Computed values

## tetragonal molybdenum dioxide
r²SCAN+U results
elastic constant C11: 295 GPa
elastic constant C12: 221 GPa
elastic constant C13: 180 GPa
elastic constant C33: 481 GPa
elastic constant C44: 96.9 GPa
elastic constant C66: 226 GPa

## ZnHfF6 [Fm-3m, cubic]
r2SCAN results
elastic constant C11: 195 GPa
elastic constant C12: 40.4 GPa
elastic constant C44: 18.4 GPa

## La3In5O12 [Ia-3d, cubic]
r2SCAN results
elastic constant C11: 203 GPa
elastic constant C12: 95.6 GPa
elastic constant C44: 53.0 GPa

## LaMg2Ir [Cmcm]
r2SCAN results
elastic constant C11: 90.0 GPa
elastic constant C12: 55.4 GPa
elastic constant C13: 60.5 GPa
elastic constant C22: 102 GPa
elastic constant C23: 33.9 GPa
elastic constant C33: 83.1 GPa

## ordered Sr0.75Ca0.25Se [Cmmm, orthorhombic]
r²SCAN+rVV10 results
elastic constant C44: 24.2 GPa
elastic constant C55: 48.4 GPa
elastic constant C66: 24.3 GPa

## NiRhIr [C2/m]
r2SCAN results
elastic constant C44: 164 GPa
elastic constant C55: 103 GPa
elastic constant C66: 179 GPa
elastic constant C15: 11.7 GPa
elastic constant C25: 2.0 GPa
elastic constant C35: -62.6 GPa

## MnAl2 [Cmmm, orthorhombic]
r2SCAN results
elastic constant C11: 204 GPa
elastic constant C12: 54.6 GPa
elastic constant C13: 51.0 GPa
elastic constant C22: 188 GPa
elastic constant C23: 46.6 GPa
elastic constant C33: 160 GPa

## Zr6SnN [R-3, rhombohedral]
r2SCAN results
elastic constant C11: 195 GPa
elastic constant C12: 75.0 GPa
elastic constant C13: 77.6 GPa
elastic constant C33: 213 GPa
elastic constant C44: 52.9 GPa
elastic constant C14: 8.3 GPa